| crystal | space group | case | theory | ⟨δ⟩ relative to Ir metal [mm/s] |
|---|---|---|---|---|
| Sr2Ir4InGa3 | P-4m2 | 193Ir Mössbauer spectrum | r²SCAN | 0.35 |
| La2Ir4AuGe3 | P-4m2 | 193Ir Mössbauer spectrum | r²SCAN | 0.07 |
| Ti₄VIr₅ | Pmmm | 193Ir Mössbauer spectrum | r²SCAN | 1.24 |
| Ru₄Ir₅ | I4/mmm | 193Ir Mössbauer spectrum | r²SCAN | 0.55 |
| ScIr₂ | P6₃/mmc | 193Ir Mössbauer spectrum | r²SCAN | 1.18 |
| YTi₂Ir₃ | P4/mmm | 193Ir Mössbauer spectrum | r²SCAN | 1.19 |
| Sc₂MgIr₃ | Cmmm | 193Ir Mössbauer spectrum | r²SCAN | 0.68 |
| Y2Ir4CuSi3 | P-4m2 | 193Ir Mössbauer spectrum | r²SCAN | 0.72 |
| ScIr2Sn2 | Pmmn | 193Ir Mössbauer spectrum | r²SCAN | -0.08 |
| NiIr3Ga4 | I4/mmm | 193Ir Mössbauer spectrum | r²SCAN | -0.61 |
| Ba2Ir4Si5 | Cmcm | 193Ir Mössbauer spectrum | r²SCAN | 0.21 |
| La₂TiIr₄Si₃ | P4̄m2 | 193Ir Mössbauer spectrum | r²SCAN | 0.83 |